DFT results

| formula | symmetry | case | functional | remark | result | measured |
|---|---|---|---|---|---|---|
| RhNiP | P4/nmm | (100) surface, 3.5 Å film | DFT-LDA | - | density of states within about 0.2 eV of the Fermi energy 0.441 states/eV per atom | - |
| tetragonal CaRbF₃ | P4/mbm | (100)-oriented surface, 12.5 Å thick | HSE06 hybrid DFT | - | calculated electronic band gap 7.50 eV | bulk CaRbF3 (Pm-3m): band gap = 10.9 eV |
| monoclinic AlIn₂Sb₃ | Cm | - | DFT (PBEsol) | - | average volume per atom 25.4 Å³ per atom | - |
| Mg4Zn3CdS8 | P1 | - | PET-OMat-S (machine-learned potential) | - | heat of formation -1.09 eV/atom | - |
| orthorhombic ordered Ga₀.₂₅Al₀.₇₅As | Pmm2 | Be-on-Al substitution (BeAl) (site 1 of 2), on 1 of 12 sublattice sites | HLE16 | - | calculated widest gap in the density of states around E_F 1.885 eV; calculated HOMO-LUMO gap 0.000 eV | undoped Ga0.25Al0.75As (alloy, F-43m): band gap = 2.0 eV (300 K, indirect, Schottky barrier photoresponse) |
| orthorhombic TaCuRb₂S₄ | Fddd | (100)-oriented surface, 5.5 Å thick | HSE12s+SOC | - | EA 3.48 eV | - |
| MgCu2SiS2Te2 | Fmm2 | - | DFT (PBEsol) | - | heat of formation -0.43 eV/atom | - |
| triclinic ordered PbS₀.₆₂₅Se₀.₃₇₅ | P1̄ | Bi-on-Se substitution (BiSe) (site 1 of 2), on 1 of 6 sublattice sites | DFT (PBEsol) | - | unit cell dimension a 4.233 angstrom; b lattice parameter 9.478 angstrom; lattice constant c 11.22 angstrom; avg. dopant–NN distance (6 neighbors) 3.103 angstrom; volume change per atom 0.543 % | - |
| Sc₂MgB₆ | - | (101̄0)-oriented film, approximately 14 Å in thickness, {11-20}-oriented in the parent hexagonal frame, zirconium in place of the outermost scandium | DFT-LDA | - | density of states within about 0.2 eV of the Fermi energy 0.310 states/eV per atom | - |
| monoclinic Al₅Ru₆P | C2/m | Zn-on-Al substitution (ZnAl) (site 2 of 3), on 1 of 10 sublattice sites | MS-PBEl | doubtful: it includes the strain energy of another functional's geometry | substitution energy 1.85 eV | - |
| RuPS | P21/c | (100) surface, 5.3 Å film | HSE06 hybrid DFT | - | calculated minimum direct energy gap 0.509 eV | - |
| tetragonal Rh₄Cr | I4/m | (110)-oriented surface, 4.2 Å thick | BLYP | - | density of states within about 0.2 eV of the Fermi energy 1.839 states/eV per atom; near-E_F spin polarization 20.23 %; maximum spin magnetic moment on a single atom 2.345 Bohr magnetons | - |